Computed values

* (001)-oriented monoclinic B4C surface in Cm, outermost layer 2 B, subsurface 2 B, 2 B and B, from the bulk band edges: r2SCAN meta-GGA ionization potential 6.41 eV
* Cu4In3AlSe8 in P1, (001) surface, ending in Se over In and Se, from the bulk band edges: HSE06 hybrid DFT ionization potential 5.78 eV
* (110)-oriented K2NiF4-type Ca2SiO4 surface in I4/mmm, outermost layer a half-occupied layer of O, subsurface Ca2SiO2, from the bulk band edges: r2SCAN meta-GGA ionization potential 6.29 eV
* (02-21)-oriented rhombohedral Co3Sb4O6F6 surface in R3, outermost layer a half-occupied layer of O2F2, subsurface 2 Sb, from the bulk band edges: HSE06 hybrid DFT ionization potential 6.77 eV
* (11-20)-oriented trigonal MgAl2O4 surface in P3m1, outermost layer a half-occupied layer of AlO2, subsurface MgAlO2, from the bulk band edges: HSE06 hybrid DFT ionization potential 7.40 eV
* BaGa2Se4 in Cccm, (011) surface, ending in 2 Se over BaGa2, from the bulk band edges: r2SCAN+rVV10 ionization potential 6.11 eV
* CaTiTeO6 in P312, (0001) surface, ending in half a plane of Ca over 3 O, from the bulk band edges: r2SCAN meta-GGA ionization potential 5.72 eV
* (001)-oriented monoclinic Zn3Mo2O9 surface in P2_1/m, outermost layer O, subsurface O and Mo, from the bulk band edges: r2SCAN meta-GGA ionization potential 8.09 eV
* (103)-oriented tetragonal Ag3InGa2Se6 surface in I-4, outermost layer 3 Ag, subsurface Se, from the bulk band edges: r2SCAN+rVV10 ionization potential 5.49 eV
* (110)-oriented tetragonal HgZnTe2 surface in I-42d, outermost layer Te, subsurface HgZn, from the bulk band edges: HSE06 hybrid DFT ionization potential 5.43 eV
* (11-20)-oriented kalsilite KAlSiO4 surface in P31c, outermost layer O, subsurface O and KAlSiO, from the bulk band edges: HSE06 hybrid DFT ionization potential 8.37 eV
* (100)-oriented orthorhombic SrGd2O4 surface in Pnma, outermost layer a half-occupied layer of Sr, subsurface O, O and Gd, from the bulk band edges: r2SCAN meta-GGA ionization potential 4.07 eV